First-principles data

Task: estimate the DFT-r2SCAN result for BaRhPF in P4/nmm.
Answer: nearest-neighbour bond length d(Rh–P) 2.36 angstrom and nearest-neighbour bond length d(Ba–F) 2.61 angstrom